Computed values

a freestanding (011)-oriented Hf0.5Zr0.5O2 thin film 8 cation layers thick, cut from the ferroelectric orthorhombic Pca2_1 phase (polar axis c, Hf and Zr in alternating planes, -3% biaxial strain, 1 × (OH⁻ on the positive face and H⁺ on the negative face) per 35 Å² cell) was studied in r2SCAN on r2SCAN+rVV10 geometries (remark: not checked against measurements; it may have no barrier to the lower form; only metastable), where its E_surf (mean of both faces, relative to the equally strained crystal and free H2O at 0 K) equals 1.11 J m-2 and its film energy relative to the unstrained bulk monoclinic (P21/c) phase and free H2O molecules at 0 K equals 448.0 meV per cation.